r²SCAN predicts that Ti2Ta5V2Ge3C6 [P-6m2] (remark: the magnetic order is undecided) has a net moment of 0.05 μB per atom.

r²SCAN+rVV10 predicts that NbMo2BC [Cmcm] (partner: GaN(10-10)) has a work of adhesion to GaN(10−10) by r2SCAN+rVV10 of 3.31 J/m².

r²SCAN+rVV10 predicts that trigonal titanium diselenide (0001) deposited on tetragonal zirconia(101) (remark: this method failed a lab check: work of separation) has a work of separation of 0.474 J/m².

r²SCAN+rVV10 gives P6/mmm YCu5(0001) on Fm-3m Li2O(111) a shortest distance across of 2.20 Å and an interface dipole of 2.54 eV.